First-principles data

| compound | space group | case | method | remark | result |
|---|---|---|---|---|---|
| Na4H4TeS3 | Cm | - | r2SCAN+D3(BJ) | doubtful | direction-averaged optical dielectric constant 4.893; direction-averaged n(0) 2.212 |
| Ag2CdVTe4 | I-42m | - | HSE03 | - | largest local magnetic moment (spin contribution) 1.903 μB |
| Fr2Li3IBr4 | Cm | - | DFT-PBEsol | - | highest Gamma-point phonon wavenumber of the calculated cell 335.2 cm-1; E_mix (ref. Fr2Li3I5 and Fr2Li3Br5, both C2/m) 1.952 meV/atom |
| NiRhAl3 | Cmcm | - | mBEEF | - | formation energy from the elements -0.81 eV atom⁻¹ |
| CsNa2I3 | P-3m1 | - | DFT (LDA) | - | minimum optical phonon frequency ω_min at the Γ point (imaginary modes negative) 46.46 cm-1 |
| In2Te5 | C2/m | - | r2SCAN+D3(BJ) | - | unit-cell parameter a 13.64 angstrom; lattice parameter b 4.330 angstrom; unit cell dimension c 10.00 angstrom; crystal density 5.914 g/cm^3; average nearest-neighbor distance 2.815 angstrom; β (conventional cell) 124.4 ° |
| Ge4Si3C | Pm | (100) plane strained biaxially by -1.2% | DFT-PBEsol | - | cell volume per atom 18.2 Å³/atom |
| SbBr3 | P-1 | at 1 GPa | r2SCAN+D3(BJ) | - | calculated E_g (direct) 2.771 eV |
| BaLu2O4 | Fd-3m | - | AM05 | - | calculated E_gap 2.90 eV |
| HfRhNiZn | I-4m2 | - | DFT-HSE06 | - | cell volume per atom 14.5 Å³/atom |
| Ag2GaAlS4 | I-4 | - | DFT-HSE06 | - | conduction-band effective mass 0.22 m0 |
| TiNbCu4Al2 | Pmm2 | - | DFT-PBEsol | - | DOS within ~0.2 eV of E_F 0.729 states/eV per atom; VRH shear modulus G 66.39 GPa; isotropic Young's modulus in the Voigt–Reuss–Hill (VRH) scheme 173.2 GPa; Voigt-Reuss-Hill Poisson ratio ν_VRH 0.305; polycrystalline longitudinal elastic wave velocity v_l 5.896 km s⁻¹; shear sound speed (polycrystalline) 3.125 km s⁻¹ |